DFT results

Crystal, Symmetry, Method, Remark, "H2O dissociation final-state energy E_FS (adjacent fragments, ML potential energies and geometries) [eV]"
monoclinic Ca3RhC4(001) surface, C2/m, "PET-MAD, on structures that it relaxed and DFT didn't", "on (001), O next to Ca, H to C", -1.98